Computed values

1. hydroxylated (-111) surface of monoclinic ZrO2 with 4.5 bridging OH groups per nm², surface Zr atom (bonded to 8 O; 1.9 Å below the adsorbate-free surface's top heavy atom) beside intact adsorbed BF3, 0.75 nm⁻² coverage: r²SCAN ΔSCF on r²SCAN+rVV10 geometries (remark: its lab check passed, but had no case like this; a bond of the surface opens; less sure for a transition metal in a compound) zirconium 3d5/2 core-electron binding energy shift (ΔCEBE) from the same level in the substrate 0.26 eV, Zr 3d5/2 CLS in the initial-state approximation, relative to the substrate peak 0.19 eV, final-state component of the Zr 3d5/2 CLS (referenced to the substrate line) 0.07 eV